Within r²SCAN, beta-Ba₃Ge₄ is found to have an electron eff. mass (ab plane) of 0.48 m_0 and an electron effective mass along c of 1.1 m_0.
Within r²SCAN+rVV10, Ca₃BrCl₅ (Cmmm) is found to have an electron effective mass along c of 0.62 m_0, an effective mass of electrons along the crystallographic b axis of 1.1 m_0 and an electron effective mass along a of 1.4 m_0.